Simulation summary

We ran rev-vdW-DF2 with spin-orbit coupling on a parallel bilayer of GaSe-type InS in AbbA BccB stacking (sites lettered from the bottom, anions in capitals) (remark: not checked against measurements) and found that its highest valence-band energy minus the top-side vacuum energy, at 0.19 of the way from the Γ point to the K point is -6.297 eV, its layer 1 character of the valence-band maximum (bottom layer = 1) is 52 %, its layer 2 character of the valence-band maximum (bottom layer = 1) is 48 %, its conduction band minimum at Γ relative to the top vacuum level is -5.012 eV, its CBM weight on layer 1 from the bottom is 48 % and its CBM weight on layer 2 from the bottom is 52 %.

When the gas-phase insertion Si(CH3)3(N(CH3)2) + GeH2 → CH3GeH2Si(CH3)2N(CH3)CH3 is calculated with transition-state theory with Eckart tunneling on ωB97M-V//ωB97X-D3(BJ) (remark: this method missed its lab check on rates; may be far slower at low pressure), the log10 k_HPL at 100 °C (k in cm³/molecule/s) is -23.8, the log10 k_HPL at 200 °C (k in cm³/molecule/s) is -22.0, the log10 k_HPL at 300 °C (k in cm³/molecule/s) is -20.8 and the log10 k_HPL at 400 °C (k in cm³/molecule/s) is -19.9.

When one triplet O2 molecule in amorphous phase of Na₂Si₂O₅ (at one cell's lowest site, centred 2.37 Å from the nearest atom of the undisturbed glass, closest contact O to Na 2.58 Å) is calculated with r2SCAN on r2SCAN+rVV10 geometries (remark: not checked against measurements; a learned potential made the glass; bonds of the glass change; the search can miss sites where the gas takes an electron or reacts), the energy of solution from the gas phase (negative if energetically favourable) is 0.10 eV.

We ran rev-vdW-DF2 on outward migration of N at the FM Ni(111) surface (2.1 N atoms/nm², from its most stable site 2.15 to 4.3 Å deep to that up to 2.15 Å deep) (remark: this method missed its lab check) and found that its effective barrier for the overall process, ZPE not included is 1.63 eV, its zero-point energy (ZPE) contribution to the activation barrier is -0.01 eV and its attempt frequency ν_0 (T = 300 °C) is 7e+12 s⁻¹.

When a Si vacancy near the interface of SiO2 on the polar faces of 4H-SiC (model 4) (1.3 Å into the 4H-SiC from interface 2, the C face, (000-1), of 4H-SiC against SiO2, at a site bonded to 4 C) is calculated with DFT-r2SCAN (remark: one site in one model; one charge is only metastable; the defect moves or rebonds away from this site; the same calculation in HSE06 missed its lab check), the ε(-1/-2) − E_VBM, 4H-SiC is 3.14 eV and the ε(-2/-3) − E_VBM, 4H-SiC is 3.51 eV.

When gaseous IrOI2 (name: diiodooxoiridium) is calculated with G0W0@ωB97X-D3(BJ)//ωB97X-D3(BJ) (remark: not checked against measurements), the binding energy of occupied level 13, counted from the highest, with levels of like energy grouped is 13.2 eV, the binding energy of occupied level 14, counted from the highest, with levels of like energy grouped is 13.7 eV, the binding energy of occupied level 15, counted from the highest, with levels of like energy grouped is 14.8 eV, the binding energy of occupied level 16, counted from the highest, with levels of like energy grouped is 15.1 eV, the binding energy of occupied level 17, counted from the highest, with levels of like energy grouped is 15.3 eV and the binding energy of occupied level 18, counted from the highest, with levels of like energy grouped is 15.3 eV.

We ran ωB97X-D3(BJ) on the product complex of the gas-phase reaction CoCp(CO)2 + SiH(OSiH3)3 → CoH(CO)2 + Si(OSiH3)3(cyclo[CHCHCHCHCH]) (singlet; second reactant: a molecular model of a hydride; surface modeled: silica) and found that its r(Si–C) for the bond made in the reaction is 1.87 Å and its Mayer bond order of the new Si–C bond made by the reaction is 1.03.

When gaseous Cr(C6H6)(CO)2⁺ (quartet, cation of: (benzene)dicarbonylchromium) is calculated with PBE0-D3(BJ)//ωB97X-D3(BJ), the ΔE(quartet → sextet) excluding zero-point energy is 0.37 eV.

We ran DD-PBE0 on HSE06 geometries on a Nb atom occupying a Ga lattice site (NbGa) in wurtzite GaN in P6₃mc (charge 0, spin 1, about C3v symmetry) and found that its summed spin population Σρ(Ga) is 0.18 electrons, its summed spin population Σρ(N) is 0.33 electrons and its summed spin population Σρ(Nb) is 1.49 electrons.

We ran PBEsol ΔSCF on r2SCAN+rVV10 geometries on a Cl atom (bonded to In of the surface) of reacted HCl (split into Cl (on In) and H (on O)) on fluorinated bixbyite In2O3(111), with 3.4 bridging F per nm² (coverage 0.56 per nm²) (remark: not checked against measurements; other products may be lower) and found that its Cl 2p3/2 binding energy minus that of Cl bonded to H in gaseous HCl is -3.45 eV.

We ran DD-r2SCAN on a pair made of a Sn atom occupying a Hf lattice site and a C atom occupying an O lattice site (SnHf–CO) in monoclinic HfO₂ in P2₁/c (on the O site with 4 Hf neighbours at a mean 2.20 Å, net spin 1 μB at charge -1 and 0 μB at charge -2) (remark: one charge is never the lowest (negative U); such values missed their lab check) and found that its emission linewidth at 0 K for electron capture by the -1 charge state is 0.51 eV.

We ran rev-vdW-DF2 on IrF₆ on C₂H₅/Ir(111) at a precoverage of 4.8 C₂H₅/nm² (1.03 nm² cell) and found that its Bader net charge Q_ads is -1.48 e, its work function shift upon adsorption is 1.60 eV and its highest harmonic vibrational frequency of the adsorbate is 603 1/cm.

We ran DFT-r2SCAN on interstitial N at the coincidence interface of Si-terminated CoSi2(111) with N-terminated wurtzite AlN(000-1) (one solute atom per 1.10 nm², matched at 9:13 surface cells, rotated by 13.9°, AlN strained by 0.7% and 0.7%) (remark: this method missed its lab check; an idealized interface, with no sites tried inside the AlN; the conductor would break within itself first) and found that its change in Griffith work of interfacial separation per solute atom (Rice-Wang, negative if embrittling), solute on the CoSi₂ fracture surface is 1.04 eV.

We ran DFT-r2SCAN on a Zn atom (with a share of the trapped electrons; neighbours O at 1.89 and 1.99 Å; nearest metal Zn at 2.41 Å; 4.13 Å from the defect) at interstitial H (charge -1; as a hydroxyl; nearest metals Ga at 2.4 Å, Ga at 2.6 Å, Zn at 2.6 Å, Zn at 2.8 Å and Zn at 3.0 Å) in amorphous oxide of Ga and Zn in the atomic ratio 1:2 (remark: a learned potential made the glass; metals trap two of the electrons, and in HSE06 such forms are almost never as stable as charge +1) and found that its increase in s-electron count within the atomic sphere relative to the same atom without the defect is 0.15.

We ran DFT-HSE06 on a pair made of a H interstitial and a C atom occupying a B lattice site (Hᵢ–C_{B}) in B1 N1 in F-43m (charge +1, spin 1/2, about C3v symmetry, nucleus: B with 4 N at 1.53 to 1.57 Å, 2.3 Å from the atom with the most spin, mean of 3 alike) and found that its ¹¹B nuclear quadrupole coupling eQV_zz/h is 0.63 MHz, its quadrupolar asymmetry parameter η_Q is 0.53, its Voronoi spin population of the atom is 0.019 electrons, its integrated s spin density inside the atomic PAW sphere is 0.004 electrons and its atomic p spin population ρ_p (PAW sphere) is 0.010 electrons.

When a Zn atom (bonded to 3 O and 1 H; to 4 O without the defect; 1.79 Å from the defect) at an O vacancy with one H 2.2 Å away (charge -1; as H on metal; the missing O was bonded to 2 Ga and 1 Zn; the metals nearest to the vacant site are Ga at 1.6 Å, Ga at 1.7 Å, Zn at 2.4 Å, Ga at 3.0 Å and Ga at 3.1 Å) in amorphous oxide of Ga and Zn in the atomic ratio 5:1 is calculated with DFT-r2SCAN (remark: not checked against measurements; a learned potential made the glass; metals trap two of the electrons; without the cell's charged background, about 0.2 eV higher per unit of positive charge; with the core hole its sign may differ), the initial-state contribution to the Zn 1s binding energy shift from the average over Zn atoms in the defect-free film is 0.76 eV and the Zn 1s binding energy shift in the initial-state approximation, relative to the same atom without the defect is 0.49 eV.

We ran RPBE//rev-vdW-DF2 on the decomposition Ti(C₆H₆)₂* → Ti(C₆H₆)* + C₆H₆* on Si/Ti-terminated C54-structured TiSi₂(131) (axes a < b < c) (remark: this method puts whole depositions too far uphill) and found that its ΔE_r (each adsorbed species calculated separately) is -1.34 eV.

We ran DFT-r2SCAN on an In atom (bonded to 5 O; to 6 O without the defect; 2.61 Å from the defect) at an O vacancy (charge 0; the missing O was bonded to 4 In; nearest metals In at 1.9 Å, In at 2.3 Å, In at 2.6 Å, In at 2.6 Å and In at 2.8 Å) in amorphous 3:1:1 indium-gallium-zinc oxide (remark: not checked against measurements; a learned potential made the glass; it may ionize in a larger cell; with the core hole its sign may differ) and found that its initial-state contribution to the In 1s binding energy shift from the average over In atoms in the defect-free film is 0.21 eV and its In 1s binding energy shift in the initial-state approximation, relative to the same atom without the defect is 0.06 eV.

We ran r2SCAN molecular dynamics on one impact of a neutral 5 eV Cl atom on clean Mo(110) (incident along the normal, on a line that passes 0.87 Å from Mo at the top and 0.84 Å from Mo 2.1 Å below the top, slab at 0 K) (remark: one trajectory, not a mean) and found that its kinetic energy of the remaining atoms at the end of the simulation (640 fs) is 2.18 eV, its ΔPE at the last time step (640 fs) is -1.66 eV and its E_diss (damping into the surrounding solid, end of the 640 fs run) is 4.41 eV.

When the reaction Fe(acac)3* → Fe vacancy + Fe(acac)3(g) at a top Fe atom (originally bonded to 5 F) on (01-12) FeF₃ at the fivefold site (1.33 nm² cell) is calculated with rev-vdW-DF2//r2SCAN+rVV10 (remark: not checked against measurements; a state may be metastable; another spin state is close in energy; crowded by its periodic images), the etch product desorption energy is 2.16 eV.

When a Ga atom (bonded to 4 O and 1 H; to 4 O without the defect; 2.20 Å from the defect) at an O vacancy with one H 3.5 Å away (charge -1; as H on metal; the missing O was bonded to 1 In and 2 Ga; the metals nearest to the vacant site are In at 1.5 Å, Ga at 1.7 Å, In at 2.6 Å, Ga at 2.9 Å and Ga at 3.2 Å) in amorphous In-Ga-Zn oxide (In:Ga:Zn = 1:2:1) is calculated with HSE06 on r2SCAN geometries (remark: such values missed their lab check; a learned potential made the glass; metals trap two of the electrons, and in HSE06 such forms are almost never as stable as charge +1), the C_Q (e²qQ/h) of ⁷¹Ga is 28.5 MHz.

When the reaction Ru(acac)3* → Ru(acac)2* + acac* on Al-terminated RuAl(100) precovered with 1.9 CH3CH(CH2)CH3 per nm² (1.61 nm² cell, acac: acetylacetonate) is calculated with harmonic transition-state theory on optB88-vdW//rev-vdW-DF2 (remark: the same calculation in rev-vdW-DF2 missed its lab check on clean surfaces' barriers; a lower path may have been missed; no saddle, and the path may rise further; may be too fast, as any rise to the separated fragments isn't counted), the log10 k_f(200 °C) in s⁻¹ is 4.3, the log10 k_f(300 °C) in s⁻¹ is 5.9 and the log10 k_f(400 °C) in s⁻¹ is 7.1.

When a Ni atom occupying a Sn lattice site (NiSn) in tetragonal rutile SnO₂ (charge -2, spin 1, about D2h symmetry, nucleus: Sn with 6 O at 1.99 to 2.09 Å, 3.67 Å from the atom with the most spin, mean of 4 alike) is calculated with DFT-HSE06 (remark: the isotropic part lacks core polarization), the ¹¹⁹Sn isotropic hyperfine parameter is -22.6 MHz and the ¹¹⁹Sn dipolar hyperfine coupling T (A∥ = a_iso + 2T) is -1.39 MHz.

We ran RPBE on P segregated to the coincidence interface between Rh(111) and TiN(001) (one solute atom per 1.00 nm², matched at 16:11 surface cells, rotated by 4.3°, TiN strained by 2.4% and -0.8%) (remark: the same calculation in r2SCAN missed its lab check; an idealized interface, with no sites tried inside the TiN) and found that its Rice-Wang ΔW_sep per solute, solute retained on the cleaved Rh surface (< 0 embrittling) is -0.79 eV.